First-principles data

- W7Mo5 in C2/m, No. 12: r²SCAN σ_abs/V for a small spherical nanoparticle in water at λ = 400–700 nm 9.5 μm²/μm³, σ_abs/V for a small spherical nanoparticle in water at λ = 700–1350 nm 5.2 μm²/μm³
- Zr3GeCN in P-3m1, No. 164: r²SCAN σ_abs/V for a small spherical nanoparticle in water at λ = 400–700 nm 18 μm²/μm³, σ_abs/V for a small spherical nanoparticle in water at λ = 700–1350 nm 4.7 μm²/μm³